Crystal & Case & Theory & Remark & ¹⁷O quadrupole coupling C_Q (eQV_zz/h) [MHz] \\
\hline
amorphous InGaZnO4 generated with a cooling rate of 270 K/ps & O atom (bonded to 2 In and 1 Ga; 3.29 Å from the defect) at an O vacancy (charge 0; the missing O was bonded to 2 Ga and 1 Zn; nearest metals Zn at 1.6 Å, Ga at 1.8 Å, Ga at 1.8 Å, Zn at 3.2 Å and In at 3.4 Å) & LAK on r2SCAN geometries & such values missed their lab check; a learned potential made the glass & 4.15 \\